Computed values

1. O vacancy with added H near the interface of SiO₂ on the polar faces of 4H-SiC, 2.6 Å from interface 1 on the amorphous SiO₂ side, Si-face (0001) 4H-SiC/SiO₂ interface: HSE06 (remark: one site in one model; the passivant doesn't stay bonded at the defect) total spin magnetic moment (q = +1) 0.00 μB, minimum bond length at the H atom (H–Si bond), charge state +1 1.479 angstrom, IAO-based partial atomic charge on H at total charge +1 -0.14 e
2. C_O with added H near the a-Al₂O₃/a-InGa₃Zn₂O₈ interface, 5.9 Å deep in a-InGa₃Zn₂O₈, measured from interface 1: HSE06 (remark: one site in one model; the passivant doesn't stay bonded at the defect; its depth differs with its charge) total spin magnetic moment (q = +7) 0.00 μB
3. single oxygen vacancy near the interface between (100)-oriented orthorhombic HfO₂ and the amorphous SiO₂ beneath it, 0.6 Å from interface 1 in a-SiO₂, coordinated by 1 Hf and 1 Si: HSE06 (remark: one site in one model) total spin magnetic moment (q = -1) 1 μB, shortest Si-Hf internuclear distance across the vacancy with the defect in charge state -1 4.84 angstrom, maximum Hirshfeld spin moment on a single atom (Hf), charge state -1 0.40 μB
4. single As vacancy near where HfO₂ meets the Ga-terminated (001) face of GaAs, 4.7 Å deep in GaAs, measured from interface 1 (upper cation-terminated (001) face of GaAs against HfO₂), 4 Ga neighbours: HSE06 (remark: one site in one model) total spin magnetic moment (q = -1) 0.00 μB, minimum gallium–gallium separation across the vacancy in the -1 charge state 2.59 angstrom